compound; space group; functional; result
ordered CdSiAs₀.₅P₁.₅; C2; a photovoltaic cell's simulation (drift-diffusion, with HSE06's gap and AMSET on r²SCAN's bands); "monochromatic cell efficiency η at 405 nm 44.4 %; fill factor under 405 nm laser illumination 88 %; zero-bias spectral responsivity (SR) at a laser wavelength of 405 nm 325 mA/W; open-circuit voltage (V_OC) at a laser wavelength of 405 nm 1.56 V"
Ti₃Sn₇O₂₀; Cmmm; a photovoltaic cell's simulation (drift-diffusion, with HSE06's gap and AMSET on r²SCAN's bands); monochromatic cell efficiency η at 405 nm 0.00 %
wurtzite GaN; P6₃mc; a photovoltaic cell's simulation (drift-diffusion, with HSE06's gap and AMSET on r²SCAN's bands); monochromatic cell efficiency η at 405 nm 0.00 %
Sr₂CdAs₂; Cmc2₁; a photovoltaic cell's simulation (drift-diffusion, with HSE06's gap and AMSET on r²SCAN's bands); "monochromatic cell efficiency η at 405 nm 28.3 %; fill factor under 405 nm laser illumination 84 %; zero-bias spectral responsivity (SR) at a laser wavelength of 405 nm 327 mA/W; open-circuit voltage (V_OC) at a laser wavelength of 405 nm 1.04 V"